crystal, symmetry, case, functional, remark, theoretical E_gap [eV], experiment
cubic KNaSrSn, F-43m, -, HSE06, -, 1.26, -
ZnWO4, I41/a, -, PBEsol, doubtful: it relaxed to a cell whose proportions differ from the given one's by over 8%, 1.89, -
orthorhombic HfWGa, Imma, -, PBEsol, -, 0.00, -
tetragonal LaSb2B2N, I4/mmm, -, r2SCAN, -, 0.00, -
orthorhombic Hf6Nb2WIn3, Cmmm, -, HSE06, -, 0.00, -
monoclinic C3BrN, P21/m, at 1 gigapascals, HSE06+D3, -, 4.66, -
indium vanadate-I, -, -, PBEsol, -, 2.94, -
rhombohedral Lu3InS6, R3, constrained to the Y3InS6 lattice, WC, -, 1.70, -
monoclinic Ba2Nb2O7, C2/m, under uniaxial strain of +3% in the [010] direction, r2SCAN, -, 4.77, -
rhombohedral Ge3SiO8, R-3, constrained to the Sn3SiO8 lattice, AM05, -, 0.00, -
monoclinic PoTeSe4, P2/m, +3.6% [100]/[010] shear strain, r2SCAN+D3(BJ), -, 0.35, -
trigonal Ta2NbMo3C3, P3m1, -, WC, -, 0.00, -
cubic TiPdNiGa, F-43m, constrained to the TiPdNiAl lattice, M06-SX, -, 0.00, -
cubic IrLiIn2, Fm-3m, constrained to the IrRhIn2 lattice, HSE06, -, 0.00, -
ZnO, F-43m, +4.5% uniaxial strain along [001], mBJ, -, 2.47, "unstrained ZnO (zinc blende, F-43m): band gap 3.27 eV"
rhombohedral ZrTi3Mo6Cr2, R3m, -, r2SCAN, -, 0.00, -
Al5P2As2Sb, I-4m2, -, B3LYP, -, 2.22, -
tetragonal Tl2MgF4, I4/mmm, -, HSE06, -, 4.81, -
HgZn3Se2Te2, P3m1, +1.5% uniaxial strain along [11-20], HSE06, -, 0.51, -
tetragonal Ba2P, I4/mmm, constrained to the Ba2As lattice, HSE06, -, 0.00, -
α-V2O5, Pmmn, -0.5% biaxial strain in the (001) plane, HSE06, -, 3.48, "unstrained V2O5 (orthorhombic, Pmmn): optical gap 2.2 eV (single crystal, optical absorption edge)"
rhombohedral LiThNSe, R-3m, +6.75% [11-20]/[1-100] shear strain, HSE06, -, 2.73, -
RhPt2Zn, P4/mmm, -, LDA, -, 0.00, -
HfFe2Sn, Fm-3m, -, HSE06, -, 1.57, -